PBEsol run on Ni2Pt4CoMnFe4 in P4mm, No. 99, (1+1) SL finished: atomic volume = 13 A^3/atom
PBEsol run on RhNiY2 in Pmma, No. 51, (1+1) SL finished: bulk modulus B = 92 GPa
MS2 run on Zr2CN in P4/mmm, No. 123, (1+1) SL finished: atomic volume = 12 A^3/atom
PBEsol run on beta-TiCu3 finished: ΔHf = -0.1 eV per atom
mBEEF run on GaRhCoMo in P4/nmm, No. 129, (1+1) SL finished: N(E) within ~0.4 eV of EF = 0.505 states/eV per atom, spin polarisation near the Fermi level = 19.96 %, highest spin moment of any atom = 1.023 Bohr magnetons
r2SCAN run on Ni3CoGe2 in P4mm, No. 99 finished: a-axis length = 3.451 Å, c lattice constant = 6.014 Å, density = 8.818 g/cc, mean distance to the closest neighbouring atom = 2.311 Å, mean bond length at the Co site for 9-fold coordination = 2.577 Å
WC run on Sn2Rh in Cmce, No. 64 finished: calculated band gap = 0.0 eV; vs experiment: Sn2Rh (C16, I4/mcm): band gap 0 eV (a metal, no gap)
PBEsol run on InScN2 in Pmn2_1, No. 31, (2+2) SL finished: Debye temperature ΘD from the average sound velocity = 402.4 K
r2SCAN run on InTlSb4 in P6/mmm, No. 191, (1+1) SL finished: N(E) within ~0.4 eV of EF = 0.442 states/eV per atom
MACE-MPA-0 (machine-learned potential) run on Lu2NbVCo8 in P-4m2, 1 + 1 superlattice finished: ΔHf = -0.1 eV per atom
r2SCAN run on TiTaSi in P4/mbm, No. 127, (1+1) SL finished: density = 9.074 g/cc, mean distance to the closest neighbouring atom = 2.571 Å, a-axis length = 6.131 Å, c lattice constant = 5.003 Å, mean bond length at the Ta site for 15-fold coordination = 2.994 Å, mean bond length at the Ti site for 15-fold coordination = 2.993 Å
rVV10 run on Mn2Ga2Se5, sheet, two layers, parallel, Se over Ga finished: calculated band gap = 0.0 eV
SOGGA11-X run on Cu2RbKC4 in P4/mmm, No. 123, (2+2) SL finished: calculated band gap = 4.9 eV
PET-MAD-S 1.6 (machine-learned potential) run on MoWAg2CuAl3 in P4mm, 1 + 1 superlattice finished: atomic volume = 15 A^3/atom
PET-OMat-S (machine-learned potential) run on InScTe2 in P-3m1, No. 164, (1+1) SL finished: ΔHf = -0.9 eV per atom
LDA (VWN) run on CuFeNiCo in Pmm2, No. 25, (1+1) SL finished: magnetic moment = 1.1 μ_B/atom
PBEsol run on GaAlN2 in P3m1, No. 156, (2+2) SL finished: mh* (harmonic average over directions) = 0.630 mₑ, Hill shear modulus = 113.3 GPa, Hill-averaged Young's modulus = 284.9 GPa, polycrystalline Poisson's ratio ν (Hill average) = 0.257, empirical-model Hv = 17.11 GPa, speed of sound (longitudinal, polycrystalline) = 8.550 km/s
r2SCAN run on GeSeS in Pmmn, No. 59, (4+4) SL (remark: doubtful: it includes the strain energy of another functional's geometry) finished: ΔHf = -0.3 eV per atom
HSE06 run on hexagonal SnTi3 finished: N(E) within ~0.4 eV of EF = 0.751 states/eV per atom
mBEEF run on CdTiGa2 in P4/mmm finished: atomic volume = 17 A^3/atom
LDA run on CuPd2Fe in P4/mmm, No. 123 finished: N(E) within ~0.4 eV of EF = 0.773 states/eV per atom, spin polarisation near the Fermi level = -36.93 %, highest spin moment of any atom = 2.864 Bohr magnetons
HSE06 run on GaAlCu2O4 in P-3m1, No. 164, (1+1) SL finished: atomic volume = 10 A^3/atom
r2SCAN run on A15 Ta3Ge finished: N(E) within ~0.4 eV of EF = 0.880 states/eV per atom
PBEsol run on HgZnCdMgSe4 in Pmm2, No. 25, (1+1) SL finished: ΔHf = -0.6 eV per atom